## TiCoSi (#62), at 8 GPa
MS2 results
DOS near EF (about ±0.4 eV): 0.687 states/eV per atom

## WNi3 (#11)
vdW-DF results
DOS near EF (about ±0.4 eV): 0.696 states/eV per atom

## TiTa2VS8 (#10)
r2SCAN+D3(BJ)-ATM results
DOS near EF (about ±0.4 eV): 0.413 states/eV per atom
DOS spin polarization near EF: 32.69 %
highest spin magnetic moment among all atomic sites: 1.595 μB

## Co4PdPt (#8), ferromagnetically ordered
HSE06 hybrid DFT results
DOS near EF (about ±0.4 eV): 0.334 states/eV per atom
DOS spin polarization near EF: -31.09 %
highest spin magnetic moment among all atomic sites: 2.277 μB

## TaMo3Se6Te2 (Cm), +2% uniaxial strain along [100]
HISS results
DOS near EF (about ±0.4 eV): 0.281 states/eV per atom

## Sc2IrNi2Pt (#15)
vdW-DF-C09 results
DOS near EF (about ±0.4 eV): 0.866 states/eV per atom

## In5GaP2As4 (#99), at 3 GPa
WC results
DOS near EF (about ±0.4 eV): 0.468 states/eV per atom

## Y2Co6Al3B (#187), -3% [0001] uniaxial strain, lateral dimensions fixed
HSE06 hybrid DFT results
DOS near EF (about ±0.4 eV): 0.287 states/eV per atom
highest spin magnetic moment among all atomic sites: 1.740 μB

## VPt2Al4 (R-3m)
vdW-DF2 results
remark: not the ground state
DOS near EF (about ±0.4 eV): 0.474 states/eV per atom
highest spin magnetic moment among all atomic sites: 2.031 μB

## V3IrNi3Si5 (#160)
BEEF-vdW results
DOS near EF (about ±0.4 eV): 0.588 states/eV per atom
DOS spin polarization near EF: 0.63 %
highest spin magnetic moment among all atomic sites: 0.564 μB

## Ca2VRh3 (R-3m)
DFT (PBEsol) results
DOS near EF (about ±0.4 eV): 0.752 states/eV per atom

## Ti2VIr2CoAl2 (#82)
BEEF-vdW results
DOS near EF (about ±0.4 eV): 0.570 states/eV per atom
DOS spin polarization near EF: -27.81 %
highest spin magnetic moment among all atomic sites: 1.731 μB